inverse spinel FeGa2O4 (Imma) by HSE06 (on a learned potential's structures, which DFT didn't relax again where its forces were small, with any size correction from that potential's own relaxations, and in HSE06's lattice) => HSE06 migration barrier of interstitial Cu along the lowest-energy path 0.48 eV
monoclinic Ag1 As1 O3 (C2/c) by r²SCAN => magnetic moment per atom 0.00 μB/atom
cubic intermetallic HfNi4Pd (F-43m), (111) surface plane, no spin by PBEsol => surface energy γ 2.46 J m-2
monoclinic cobalt platinum niobium selenide (Co2PtNb4Se12) (C2/m), (40-3) surface plane, no spin by r2SCAN+rVV10 => surface energy γ 0.28 J m-2
BeGa2S4 (I-42m) by HSE06 => hole Fermi surface complexity factor (HSE06) 1.2, HSE06 hole effective mass along the lightest direction 1.15 m_e, largest principal hole effective mass (HSE06) 1.15 m_e, minimum vertical separation between the two highest valence bands near the VBM (HSE06) 0.04 eV, assured Nv*K* for holes (HSE06) 1.2, assured valence-band density of states effective mass at the HSE06 level 1.33 m_e
hcp Ru by r²SCAN => crystal density 12.44 g/cc, cohesive energy 6.30 eV/atom, DOS(EF) 0.773 per eV per atom; vs measured: density = 12.3 g/cm³ (hcp, 300 K), cohesive energy = 6.615 eV per atom (hcp, 0 K)
orthorhombic intermetallic Ca6Pd5 (Immm), (001) surface plane by r²SCAN => surface energy γ 0.70 J m-2
InNbTeO5(TeO3) (Pca21), (011) surface by r2SCAN+rVV10 => surface energy γ 1.07 J m-2
orthorhombic Al1 Sb1 Se3 (Cmc2_1) by G0W0 from r2SCAN (with r2SCAN's spin-orbit coupling added) => calculated min. direct gap (G0W0, incl. SOC) 2.31 eV, lowest direct bandgap relative to the fundamental bandgap (one-shot GW with spin-orbit interaction) 0.16 eV
cubic zirconium niobium oxide (Zr3NbO) (Pm-3m), (310) surface plane by r2SCAN+rVV10 => surface energy γ 2.15 J m-2
YRhCd2 (Cmcm), (130) surface by r²SCAN => workfunction 3.70 eV
tetragonal ordered MgGa1.75Al0.25SnN4 (I-4), (100) surface plane by r²SCAN => surface energy γ 1.89 J m-2
La4IrO7 (C2/m) by r²SCAN => volume per atom 15.5 Å³/atom
tetragonal praseodymium nickel antimonide (PrNi2Sb2) (P4/nmm) by RPBE (remark: +1.38 eV on another face) => DFT-RPBE ΔΔE_ads(H − Cl) 1.10 eV
Sb2Te2S (R-3m), (0001) surface by RPBE => DFT-RPBE adsorption energy E_ads of H 1.32 eV
orthorhombic As1 S3 Sb1 (Pnma), hydrogen interstitial by r2SCAN+rVV10, against HSE06's band edges => depth ΔE of the deepest defect level from the closer of Ec and Ev 0.75 eV, donor ionisation energy (EC − ED) 0.75 eV, defect acceptor level above the valence band edge 1.15 eV, H⁺ interstitial formation energy at the valence band edge -0.06 eV